Computed values

| Crystal | Symmetry | Functional | Remark | Total magnetic moment per atom [μB per atom] |
|---|---|---|---|---|
| triclinic ZnFeAl2Te6 | #1 | r2SCAN+rVV10 | - | 0.00 |
| VAsO3 | Pnma | r2SCAN+U | - | 0.40 |
| monoclinic Al2WMoO4Cl8 | #12 | r2SCAN+U+rVV10 | - | 0.00 |
| triclinic YBiIrO5 | #2 | r2SCAN+rVV10 | the magnetic order is undecided | 0.02 |